Calculated properties

According to PBE, orthorhombic Ni2MnLa3Si7 (space group Amm2) has a magnetic moment of 0.00 μ_B/atom.